Computed values

Formula  System  Functional  Remark  Result
adsorbate-free Pt(111) surface  ordered monolayer of the carboxylic acid C9H18O2 (R-COOH → RCOO* + ½ H2, R = octyl)  r²SCAN+rVV10 on rev-vdW-DF2 geometries  not checked against measurements; a small difference, which magnifies errors  reaction energy ΔE_r per molecule inserted into the monolayer (from 3.75 to 4.28 molecules/nm², negative if downhill) -1.1 eV; reaction energy ΔE_r per molecule inserted into the monolayer (from 4.28 to 5.00 molecules/nm², negative if downhill) -1.2 eV
uncoated hexagonal La2O3 (0001)  ordered monolayer of the carboxylic acid C9H18O2 (R-COOH → RCOO* + H*, R = octyl, H* on a surface anion)  rev-vdW-DF2  not checked against measurements; a small difference, which magnifies errors; at one density or more, includes a rearrangement of the surface  reaction energy ΔE_r per molecule inserted into the monolayer (from 2.99 to 3.74 molecules/nm², negative if downhill) -2.9 eV; reaction energy ΔE_r per molecule inserted into the monolayer (from 3.74 to 4.99 molecules/nm², negative if downhill) -1.4 eV
clean (100) facet of TiN  ordered monolayer of the thiol C8H18S (R-SH → RS* + ½ H2, R = octyl)  BEEF-vdW on rev-vdW-DF2 geometries  not checked against measurements; a small difference, which magnifies errors  reaction energy ΔE_r per molecule inserted into the monolayer (from 3.20 to 3.74 molecules/nm², negative if downhill) -1.2 eV
bare β-Ga2O3(010)  ordered monolayer of the thiol C12H26S (R-SH → RS* + H*, R = dodecyl, H* on a surface anion)  BEEF-vdW on rev-vdW-DF2 geometries  not checked against measurements; the uncoated surface has a lower, rebuilt form; a small difference, which magnifies errors  reaction energy ΔE_r per molecule inserted into the monolayer (from 1.46 to 2.91 molecules/nm², negative if downhill) -2.2 eV
adsorbate-free Au(111) surface  ordered monolayer of the carboxylic acid C12H22O2 (R-COOH → RCOO* + ½ H2, R = undec-10-enyl)  BEEF-vdW on rev-vdW-DF2 geometries  not checked against measurements; without the herringbone reconstruction; a small difference, which magnifies errors  reaction energy ΔE_r per molecule inserted into the monolayer (from 3.92 to 4.58 molecules/nm², negative if downhill) 0.3 eV; reaction energy ΔE_r per molecule inserted into the monolayer (from 4.58 to 5.49 molecules/nm², negative if downhill) 1.3 eV
clean (10-10) facet of AlN  ordered monolayer of the sulfonic acid C10H5F17O3S (R-SO3H → RSO3* + H*, R = 1H,1H,2H,2H-perfluorodecyl, H* on a surface anion)  rev-vdW-DF2  not checked against measurements; a small difference, which magnifies errors  reaction energy ΔE_r per molecule inserted into the monolayer (from 2.16 to 2.59 molecules/nm², negative if downhill) -5.5 eV; reaction energy ΔE_r per molecule inserted into the monolayer (from 2.59 to 3.24 molecules/nm², negative if downhill) -5.8 eV
adsorbate-free Nb(110) surface  ordered monolayer of the phosphonic acid C4H11O3P (R-PO(OH)2 → RPO3H* + ½ H2, R = butyl)  BEEF-vdW on rev-vdW-DF2 geometries  not checked against measurements; a small difference, which magnifies errors  reaction energy ΔE_r per molecule inserted into the monolayer (from 3.72 to 4.34 molecules/nm², negative if downhill) -2.4 eV; reaction energy ΔE_r per molecule inserted into the monolayer (from 4.34 to 5.21 molecules/nm², negative if downhill) -1.5 eV
bare tetragonal SrTiO3(001), TiO2-ended  ordered monolayer of the thiol C8H18S (R-SH → RS* + H*, R = octyl, H* on a surface anion)  BEEF-vdW on rev-vdW-DF2 geometries  not checked against measurements; a small difference, which magnifies errors; at one density or more, protons moved, so the layer isn't quite the equation's product  reaction energy ΔE_r per molecule inserted into the monolayer (from 3.30 to 4.95 molecules/nm², negative if downhill) -0.9 eV
adsorbate-free Ni(111) surface  ordered monolayer of the sulfonic acid C8H18O3S (R-SO3H → RSO3* + ½ H2, R = octyl)  r²SCAN+rVV10 on rev-vdW-DF2 geometries  not checked against measurements; a small difference, which magnifies errors  reaction energy ΔE_r per molecule inserted into the monolayer (from 3.21 to 3.85 molecules/nm², negative if downhill) -2.0 eV; reaction energy ΔE_r per molecule inserted into the monolayer (from 3.85 to 4.81 molecules/nm², negative if downhill) -2.2 eV
clean (100) facet of ZrN  ordered monolayer of the carboxylic acid C9H18O2 (R-COOH → RCOO* + ½ H2, R = octyl)  BEEF-vdW on rev-vdW-DF2 geometries  not checked against measurements; a small difference, which magnifies errors  reaction energy ΔE_r per molecule inserted into the monolayer (from 3.18 to 3.82 molecules/nm², negative if downhill) -3.3 eV; reaction energy ΔE_r per molecule inserted into the monolayer (from 3.82 to 4.77 molecules/nm², negative if downhill) -3.0 eV
adsorbate-free Ta(110) surface  ordered monolayer of C6H6O (R-OH → RO* + ½ H2, R = phenyl)  rev-vdW-DF2  not checked against measurements; a small difference, which magnifies errors; at one density or more, a ring has leant over, and binds through its carbons  reaction energy ΔE_r per molecule inserted into the monolayer (from 3.72 to 4.35 molecules/nm², negative if downhill) -1.9 eV; reaction energy ΔE_r per molecule inserted into the monolayer (from 4.35 to 5.21 molecules/nm², negative if downhill) -0.1 eV
clean (110) facet of RuO2  ordered monolayer of the phosphonic acid C12H27O3P (R-PO(OH)2 → RPO3H* + H*, R = dodecyl, H* on a surface anion)  r²SCAN+rVV10 on rev-vdW-DF2 geometries  not checked against measurements; r2SCAN+rVV10's magnetism here may be an artefact; a small difference, which magnifies errors; at one density or more, not every molecule is bonded to the surface; at one density or more, protons moved, so the layer isn't quite the equation's product; at one density or more, without spin, though the layer may be magnetic; at one density or more, a proton has passed between the heads, so the equation gives their average form  reaction energy ΔE_r per molecule inserted into the monolayer (from 3.40 to 5.10 molecules/nm², negative if downhill) -2.2 eV